First-principles data

Calculations on La2BePdO6 (R-3) with r2SCAN meta-GGA yield a calculated band gap of 1.68 eV. Calculations on InSeI (Pnma) with HSE06+D3 yield a calculated band gap of 1.68 eV. Calculations on LaTeCl (P4/nmm) with HSE06 hybrid DFT yield a calculated band gap of 1.17 eV. Calculations on Sc4AgC2I (P-6m2) with DFT (PBEsol) yield a calculated band gap of 0.00 eV.